## Ti₄SiSn in C2/m
HSE12s results
theoretical electronic band gap: 0.0 eV

## YScAlN₃ in P3m1
PBEsol results
lowest optical phonon frequency at Γ (imaginary shown as negative): 146.6 cm^-1

## SrCaZnBi₂ in Cmc2₁
PBEsol results
Debye temperature from elastic constants: 192.6 K

## rock-salt PbSe in Fm-3m, -3.6% [111] uniaxial strain, lateral dimensions fixed
N12 results
remark: without LO-TO splitting
highest optical phonon frequency at Γ: 52 cm^-1
observed: unstrained PbSe (NaCl type, Fm-3m): zone-centre TO phonon 44 cm⁻¹ (77 K)

## Be₂Si₂PSb₃ in C2
PBEsol results
incompressibility: 69 GPa

## Ca₂VI₆ in P-31m
rVV10 results
net magnetization: 0.3 Bohr magnetons per atom

## AlBN₂ in R3m, 5 GPa
DD-RSH-CAM results
theoretical electronic band gap: 5.1 eV

## LaZr₂CoIr in Cmcm
HSE06 results
formation energy: -0.4 eV atom⁻¹

## GaAl₃As₄ in P-4m2
sX-LDA results
theoretical electronic band gap: 1.8 eV
observed: Ga0.25Al0.75As (alloy, F-43m): band gap 2.0 eV (300 K, indirect, Schottky barrier photoresponse)

## Cu₂HgGeTe₃Se in Cm
EV93 results
N(E) within ~0.4 eV of E_F: 0.130 states/eV per atom

## CoB in P6₃/mmc
r2SCAN results
Debye temperature from elastic constants: 758.5 K
observed: CoB (Pnma): Debye temperature 696 K (calorimetric, low-temperature specific heat)

## Sc₂MgO₄ in R3m
r2SCAN results
cell volume per atom: 12 A^3/atom

## TiAg₂Sb in P4/mmm
PET-OMAD-S (machine-learned potential) results
lowest optical phonon frequency at Γ (imaginary shown as negative): 67.03 cm^-1

## Zr₃Cu₄Ga₂ in P-62m
HSE06 results
cell volume per atom: 16 A^3/atom

## LaNi₃Cu₂ in P6/mmm, +2.4% (0001) biaxial strain
HSE06 results
N(E) within ~0.2 eV of E_F: 0.315 states/eV per atom
strain energy E_s: 11.82 meV per atom
mean in-plane normal stress in the tension-positive convention: 5.048 GPa

## ZrNbRu2 in P4/mmm
WC results
N(E) within ~0.2 eV of E_F: 0.950 states/eV per atom
Fermi velocity averaged over the Fermi surface: 3.214 10⁵ m/s

## SrBi2O4 in C2/m, -0.75% biaxial strain in the (100) plane
HSE06+D3(BJ) results
theoretical electronic band gap: 3.7 eV

## CuGePS in R3m, +1.12% shear strain between [1-100] and [11-20]
r²SCAN+rVV10 results
theoretical electronic band gap: 0.0 eV

## K₂CdTiO₄ in I-4
PBEsol results
theoretical min. direct gap: 3.313 eV

## B20 ReSi
HSE06 results
N(E) within ~0.2 eV of E_F: 0.455 states/eV per atom

## Ag3CuCl4 in I-42m, +3.6% biaxial strain in the (100) plane, other dimensions held
HSE06 results
theoretical min. direct gap: 2.142 eV
strain energy E_s: 13.05 meV per atom
mean in-plane normal stress in the tension-positive convention: 2.095 GPa

## W₃Ge₄ in I4/mmm
r2SCAN results
cell volume per atom: 15 A^3/atom

## CdHfN₂ in I4₁/amd, at the lattice parameters of MgHfN₂
HSE06 results
theoretical min. direct gap: 3.153 eV

## Sr₃PbSe₄ in P4/mmm
TM results
formation energy: -1.8 eV atom⁻¹